Computed values

Calculations on positive charge carriers (holes) in ordered Ba<sub>0.75</sub>Sr<sub>0.25</sub>O (Pm-3m) with HSE06 with spin–orbit coupling yield a 900 K Seebeck coefficient when doped to 1e+18 carriers per cubic centimeter of 811 μV/K, a 900 K Seebeck coefficient when doped to 1e+19 carriers per cubic centimeter of 613 μV/K, a 900 K Seebeck coefficient when doped to 1e+20 carriers per cubic centimeter of 416 μV/K and a 900 K Seebeck coefficient when doped to 1e+21 carriers per cubic centimeter of 228 μV/K.
Calculations on LaLiO<sub>2</sub> (P2<sub>1</sub>/c) with r2SCAN (remark: without LO-TO splitting) yield a highest phonon wavenumber at q = 0 (without LO–TO splitting) of 568 cm^-1.